Calculated properties

- slab model of the orthorhombic Pca21 ZrO₂ (111) surface (free-standing, 6 cation layers), P along c, +P face capped with 1 OH⁻ and −P face with 1 H⁺, 2 Al substituting Zr plus 1 O vacancy per 46 Å² cell, dopants at the film center: r2SCAN+rVV10 (remark: not checked against measurements) ECN_av(Al) 4.2, avg. bond length (Al) 1.838 angstrom, avg. Al partial charge (Bader) 2.50 e, d_min(Al–Al) 5.06 angstrom, minimum distance r_min from Al to the O vacancy site 2.20 angstrom, mean change of the bond vectors well away from the dopants 0.12 angstrom